In the lab, MgSe (F-43m) shows a band gap of 4.05 eV (zinc blende, 300 K). According to DD-r²SCANH with spin-orbit coupling, zinc-blende MgSe in F-43m has a computed electronic band gap of 4.5 eV.
According to r²SCAN+rVV10, rhombohedral Sc2GeTe in No. 160 (non-spin-polarized) has a computed electronic band gap of 0.0 eV.
At the rev-vdW-DF2 level, orthorhombic WNbSe4 in No. 59 shows an E_form of -0.7 eV per atom.
According to Boltzmann equation in r²SCAN, cubic HfCa6O8 in No. 225 has an off-diagonal fraction κOD/κL at 300 K (BTE, r2SCAN) of 4.74 %, a lattice thermal conductivity anisotropy ratio κ_max/κ_min at 300 K (BTE, r2SCAN) of 1.00, a lowest directional κL at 300 K (r2SCAN, phonon BTE) of 7.56 W/(m K), a r2SCAN BTE mode-averaged phonon linewidth normalized by frequency at 300 K of 1.77 %, an isotropic average of the lattice thermal conductivity tensor at 300 K (Boltzmann transport, r2SCAN meta-GGA) of 7.56 W/(m K) and a r2SCAN orientationally averaged lattice thermal conductivity κ_lat for 20 nm grains at 300 K of 2.81 W/(m K).
According to r²SCAN, CaCu6Ge2 in R-3m has an E_form of -0.1 eV per atom.
According to AMSET without the carriers' screening of phonons (r²SCAN's bands fitted to HSE06's, with spin-orbit coupling), Ba3TaP3O in Pnma has a μh (AMSET, 600 K) of 4 cm²/Vs, an AMSET power factor S²σ at optimal hole doping at 600 K of 2.0 μW/(cm K²), a Seebeck coefficient calculated with AMSET at 600 K and a hole concentration of 10¹⁹ cm⁻³ of 382 μV/K, a peak p-type ZT at 600 K with an assumed lattice thermal conductivity of 0.11, a μh (AMSET, 600 K, second-best axis) of 4 cm²/Vs and a hole POP scattering rate at 600 K (undoped crystal) of 391.8 per ps.
At the r²SCAN level, orthorhombic CoNbSi in No. 62 shows a magnetic moment per atom of 0.0 μB per atom.
At the r²SCAN level, ZrTe in P-6m2 shows a luminous transmittance in daylight (10 nm film) of 31 %, a Q_LSP (−ε′/ε″) at 532 nm of 0.00, a spectral reflectance at 532 nm of 43 % and a polarization-dependent reflectance difference (532 nm) of 8 points.
At the r²SCAN level, the monoclinic OsTaTi4(11-2) surface in No. 12 shows a surface energy of 2.3 J m-2.
In experiments on CdIn2S4 (Fd-3m), the band gap is 2.28 eV (300 K, indirect, absorption). At the HSE level, cadmoindite (cadmium indium sulfide) shows a computed electronic band gap of 2.2 eV.
At the r²SCAN level, monoclinic Ni2HfB2 in No. 15 shows a magnetic moment per atom of 0.0 μB per atom.
According to r²SCAN+rVV10, the monoclinic In2Zn3Te6(031) surface in No. 5 has a surface energy of 0.5 J m-2.
At the r²SCAN level, orthorhombic Ga4CoSr in No. 51 shows a magnetic moment per atom of 0.0 μB per atom.
According to r²SCAN+rVV10, orthorhombic Sc2SbS in No. 62 has a mass density of 4.63 g/cm^3, an energy above the lowest-energy combination of other phases of -5 meV per atom, an E_coh per atom of 5.23 eV per atom and a DOS(EF) of 0.35 per eV per atom.
According to evGW0, monoclinic indium niobate in No. 13 has a computed electronic band gap of 5.4 eV.
According to AMSET without the carriers' screening of phonons (r²SCAN's bands fitted to HSE06's, with spin-orbit coupling), tetragonal In3AgP2Te2 in No. 115 has a polar optical phonon (POP) fraction of intrinsic electron scattering at 300 K of 96 %, a best-to-worst-axis S²σ ratio at 300 K from AMSET, at the electron concentration that maximizes the best-axis S²σ of 1.0, a maximum n-type power factor along the best axis at 300 K (AMSET) of 6.2 μW/(cm K²), an electrical conductivity at an electron concentration of 10¹⁹ cm⁻³ and 300 K (AMSET) of 1071 S/cm and an AMSET-calculated mobility at 300 K for an electron concentration of 10¹⁹ cm⁻³ of 668 cm²/Vs.
At the r²SCAN+rVV10 level, monoclinic GeSiS3 in No. 14 shows an E_form of -0.5 eV per atom.
At the r²SCAN level, the L12 In3Y(111) surface shows a surface energy of 0.7 J m-2.
According to r²SCAN, Mg2ZnP2 in P3m1 has a mass density of 3.19 g/cm^3 and an energy above the lowest-energy combination of other phases of 16 meV per atom.
According to HSE06+D3, CaSb2Te4 in R-3m has a computed electronic band gap of 0.7 eV.
At the Boltzmann equation in r²SCAN+U level, spinel CoCr2O4 in Fd-3m shows a κC/(κP + κC) at T = 300 K (r2SCAN+U phonon BTE) of 1.22 % and a mean fractional linewidth ⟨Γ/ω⟩ at T = 300 K from the r2SCAN+U phonon Boltzmann equation of 0.44 %.
At the r²SCAN level, Mg2VN3 in Cmc21 (remark: without LO-TO splitting) shows a highest phonon wavenumber at q = 0 (without LO–TO splitting) of 871 cm⁻¹.
At the r²SCAN level, Ti4Al2CN in P-3m1 shows a r2SCAN electron-phonon resistivity at 300 K in the lowest-resistivity direction, including any SOC correction of 26.42 μΩ·cm.
At the r²SCAN+DMFT at 600 K with a fixed double counting level, monoclinic Co4Fe5Ge in No. 12 shows a DMFT luminous transmittance of a 10 nm thick metallic film of 21 %, a paramagnetic gap from the DMFT optics calculation of 0.0 eV, a DMFT optical conductivity integrated up to 0.5 eV, normalized to the band-structure value of 52 %, a DMFT absorption coefficient at 5000 nm of 26.8 per μm, a DMFT-calculated reflectivity R at λ = 5000 nm of 83 % and a solar absorptance αs of a planar surface (DMFT) of 33.8 %.
According to r²SCAN, orthorhombic CrBa3O6 in No. 36 has a mass density of 4.60 g/cm^3, an energy above the lowest-energy combination of other phases of 18 meV per atom and an E_coh per atom of 5.28 eV per atom.
Measurements on GeSe (orthorhombic, Pnma) find a band gap of 1.16 eV. According to r²SCAN+rVV10, rocksalt germanium selenide in No. 225 has a computed electronic band gap of 0.0 eV.
According to Boltzmann equation in PBEsol, perovskite gadolinium scandate (temperature: 300, grain: 20) has an average phonon linewidth-to-frequency ratio at 300 K from the Boltzmann transport equation with PBEsol of 3.46 % and a fraction of lattice thermal conductivity due to wave-like tunneling at 300 K from the Boltzmann transport equation with PBEsol of 14.26 %.
At the HSE06+D3 level, rhombohedral BiAsTe3 in No. 160 shows an E_form of -0.1 eV per atom.
At the Eliashberg theory (on r²SCAN's linear response, with PBEsol's spin-orbit correction) level, trigonal Os2Th4Br3 in No. 164 shows a λ⟨ω²⟩ (r2SCAN, with any SOC correction) of 49 meV² and an Allen-Dynes logarithmic average frequency ωln (r2SCAN, any SOC correction included) of 6.6 meV.
At the r²SCAN+rVV10 level, orthorhombic CdCuSeI in No. 33 shows a pressure derivative of the average refractive index (dn/dP) of 2.84 10⁻³ per GPa, a max. stress optical coefficient (SOC) of 51.4 per TPa, a maximum M2 (longitudinal acoustic mode) of 14.16 10⁻¹⁵ s³/kg and a Brillouin figure (n⁷p²/ρv)_max of 418.8 10⁻⁹ m² s/kg.
At the r²SCAN level, the rhombohedral Pt3Te2(10-11) surface in No. 155 shows a work function Φ of 4.5 eV.
According to r²SCAN, orthorhombic ZnNi2Ca2 in No. 71 has a volume of 19 Å^3/atom.